First-principles data

CsF6RbZr [P-3m1, #164], P-3m1 chemical order, 0% hetero-pairs / DFT-PBEsol / ρ 4.288 g/cc / mean nearest-neighbour (NN) spacing 2.227 Å / cell length a 6.217 Å / c 9.799 Å
IrO4Ta [Cmmm, #65] / DFT-PBEsol / ρ 10.84 g/cc / mean nearest-neighbour (NN) spacing 1.999 Å / cell length a 6.510 Å / lattice parameter b 6.588 Å / c 3.124 Å / ⟨d⟩ from the Ir site to its 6 NNs 2.016 Å
Al3As2P2Sb [Fmm2, #42] / DFT-PBE / ρ 3.546 g/cc / mean nearest-neighbour (NN) spacing 2.436 Å / cell length a 7.954 Å / lattice parameter b 8.706 Å / c 11.21 Å / ⟨d⟩ from the Sb site to its 4 NNs 2.754 Å
Cd3Mg2O5 [R3m, #160] / DFT-PBEsol / ρ 5.353 g/cc / mean nearest-neighbour (NN) spacing 2.059 Å / cell length a 3.412 Å / c 42.99 Å / ⟨d⟩ from the Cd site to its 4 NNs 2.177 Å